DFT results

| crystal | case | functional | remark | energy of reaction for ligand uptake [eV] |
|---|---|---|---|---|
| clean MgO(100) | reaction MgCl2* + DME(g) → MgCl2(DME)* (DME = 1,2-dimethoxyethane) at a top Mg atom (originally bonded to 5 O), 1.41 nm² slab cell | RPBE//r2SCAN+rVV10 | not checked against measurements; a state may be metastable | 0.19 |
| InF3(01-12) | reaction In(OiPr)2* + F* + iPrOH(g) → In(OiPr)3* + HF(g) at a top In atom (originally bonded to 6 F), 1.17 nm² cell | r2SCAN+rVV10 | not checked against measurements; a state may be metastable | 0.59 |
| unmodified ($\bar{1}$11) face of monoclinic-phase ZrO$_{2}$ | reaction Zr(OiPr)2* + iPrOH(g) → Zr(OiPr)3* + H* (on O) at a top Zr atom (originally bonded to 6 O), 1.33 nm² slab cell | ωB97M-V//r2SCAN+rVV10 | not checked against measurements; a state may be metastable; crowded by its periodic images | -0.62 |
| CdF$_{2}$(111) | reaction CdI* + F* + HI(g) → CdI2* + HF(g) at a top Cd atom (originally bonded to 7 F), 1.50 nm² slab cell | HSE06-D3(BJ)//r2SCAN+rVV10 | not checked against measurements; a state may be metastable | -1.35 |
| ZnCl$_{2}$(100) (δ polymorph) | reaction Zn(tfac)* + Cl* + Htfac(g) → Zn(tfac)2* + HCl(g) (tfac = trifluoroacetylacetonate) at a top Zn atom (originally bonded to 4 Cl), 1.82 nm² slab cell | r2SCAN+rVV10 | not checked against measurements; a state may be metastable | 0.45 |
| α-AlF$_{3}$(01$\bar{1}$2) at the pentacoordinated surface site | reaction Al* + F* + CH3COOH(g) → Al(CH3COO)* + HF(g) at a top Al atom (originally bonded to 5 F), 1.92 nm² slab cell | HSE06-D3(BJ)//r2SCAN+rVV10 | not checked against measurements | -1.21 |
| BaF$_{2}$(111) | reaction Ba(Me2amd)* + F* + H(Me2amd)(g) → Ba(Me2amd)2* + HF(g) (Me2amd = N,N'-dimethylacetamidinate) at a top Ba atom (originally bonded to 7 F), 1.48 nm² slab cell | ωB97M-V//r2SCAN+rVV10 | not checked against measurements | 1.13 |
| amorphous ZrF$_{4}$ (a-ZrF$_{4}$) | reaction Zr(C2H5)* + F* + C2H6(g) → Zr(C2H5)2* + HF(g) at a top Zr atom (originally bonded to 6 F), 1.39 nm² slab cell | RPBE//r2SCAN+rVV10 | not checked against measurements; one site of one small amorphous model | 2.66 |